Calculated properties

crystal & symmetry & system & functional & remark & result \\
\hline
Ca2AgZn3 & R-3m & - & HSE06 & - & density of states within about 0.2 eV of the Fermi level 0.458 states/eV per atom \\
WTiRu6 & P-6m2 & - & r2SCAN & - & density of states within about 0.2 eV of the Fermi level 1.150 states/eV per atom \\
Ru$_{3}$WC$_{4}$ & R3m & - & mBEEF & - & density of states within about 0.2 eV of the Fermi level 0.436 states/eV per atom \\
InScYb$_{2}$O & P4/mmm & - & r2SCAN & - & density of states within about 0.2 eV of the Fermi level 3.612 states/eV per atom \\
Ru$_{5}$Mo & P-62m & - & WC & - & density of states within about 0.2 eV of the Fermi level 0.809 states/eV per atom \\
CuLaSb$_{2}$ & P4/nmm & - & r2SCAN & doubtful & density of states within about 0.2 eV of the Fermi level 0.262 states/eV per atom \\
SnSrC & P4/nmm & - & r2SCAN & - & density of states within about 0.2 eV of the Fermi level 0.291 states/eV per atom; Drude plasma energy (mean over directions) 2.132 eV; Drude plasma energy (in the basal plane) 2.231 eV; Drude plasma energy (along c) 1.921 eV; resistivity times mean free path, ρλ (mean over directions) 45.15 10⁻¹⁶ Ω m²; resistivity times mean free path, ρλ (in the basal plane) 46.22 10⁻¹⁶ Ω m² \\
Hf2MoCN2 & Imm2 & - & WC & - & density of states within about 0.2 eV of the Fermi level 0.392 states/eV per atom \\
Ni$_{2}$CaSiAs & I4mm & - & WC & - & density of states within about 0.2 eV of the Fermi level 0.641 states/eV per atom \\
InCu$_{2}$Hf & Fm-3m & - & PBEsol & - & density of states within about 0.2 eV of the Fermi level 0.323 states/eV per atom; mean Fermi velocity 7.277 10⁵ m/s; Drude plasma energy (mean over directions) 5.494 eV; resistivity times mean free path, ρλ (mean over directions) 12.28 10⁻¹⁶ Ω m² \\
Au$_{2}$Mg$_{2}$Ca & I4/mmm & - & vdW-DF2 & - & density of states within about 0.2 eV of the Fermi level 0.475 states/eV per atom \\
SrAgBi & P-6m2 & - & WC & - & density of states within about 0.2 eV of the Fermi level 0.243 states/eV per atom; mean Fermi velocity 3.956 10⁵ m/s \\
PtTiTe$_{4}$ & P-3m1 & - & rSCAN & - & density of states within about 0.2 eV of the Fermi level 0.414 states/eV per atom \\
YTi3 & Cmcm & - & HSE12s & - & density of states within about 0.2 eV of the Fermi level 0.723 states/eV per atom \\
Ga$_{3}$ZnY & I4mm & - & HSE06 & - & density of states within about 0.2 eV of the Fermi level 0.169 states/eV per atom \\
L10 PtV & - & -1% biaxial strain in the (001) plane & HSE12s+SOC & - & density of states within about 0.2 eV of the Fermi level 0.426 states/eV per atom; mean Fermi velocity 6.910 10⁵ m/s; energy relative to the unstrained cell 4.782 meV/atom; mean in-plane stress, positive in tension -6.171 GPa \\
Ti2TaAl5 & I4/mmm & - & SCAN & - & density of states within about 0.2 eV of the Fermi level 0.556 states/eV per atom \\
NbTiSi & I4mm & - & r2SCAN & - & density of states within about 0.2 eV of the Fermi level 0.823 states/eV per atom; mean Fermi velocity 2.843 10⁵ m/s; Drude plasma energy (mean over directions) 3.628 eV; Drude plasma energy (in the basal plane) 3.324 eV; Drude plasma energy (along c) 4.170 eV; resistivity times mean free path, ρλ (mean over directions) 11.84 10⁻¹⁶ Ω m² \\
BaRh2Sb2 & I4/mmm & - & HSE06 & - & density of states within about 0.2 eV of the Fermi level 0.462 states/eV per atom; shear modulus (Hill average) 34.42 GPa; Young's modulus (Hill average) 88.27 GPa; elastic constant C11 120.6 GPa; elastic constant C12 49.24 GPa; elastic constant C13 53.58 GPa \\
AgCo$_{4}$Nb & F-43m & - & PBEsol & - & density of states within about 0.2 eV of the Fermi level 1.410 states/eV per atom; spin polarisation near the Fermi level -57.62 %; shear modulus (Hill average) 96.27 GPa; Young's modulus (Hill average) 251.0 GPa; elastic constant C11 326.7 GPa; elastic constant C12 156.1 GPa \\
CsCl-type PdLi & - & +3% biaxial strain in the (111) plane & HSE06 & - & density of states within about 0.2 eV of the Fermi level 0.167 states/eV per atom; mean Fermi velocity 13.74 10⁵ m/s; energy relative to the unstrained cell 9.325 meV/atom; mean in-plane stress, positive in tension 3.773 GPa \\
Sc$_{2}$MgC & R-3m & - & vdW-DF & - & density of states within about 0.2 eV of the Fermi level 0.788 states/eV per atom; mean Fermi velocity 2.374 10⁵ m/s \\
SnFeMn$_{2}$ & F-43m & - & LDA & - & density of states within about 0.2 eV of the Fermi level 1.236 states/eV per atom; mean Fermi velocity 1.961 10⁵ m/s; spin polarisation near the Fermi level -26.63 %; largest spin moment on one atom 2.933 μB \\
cubic GaFeMn$_{2}$ & - & -3% biaxial strain in the (001) plane, other dimensions held & r2SCAN & - & density of states within about 0.2 eV of the Fermi level 0.600 states/eV per atom; mean Fermi velocity 2.170 10⁵ m/s; spin polarisation near the Fermi level 51.83 %; largest spin moment on one atom 3.186 μB; energy relative to the unstrained cell 24.57 meV/atom; mean in-plane stress, positive in tension -11.52 GPa \\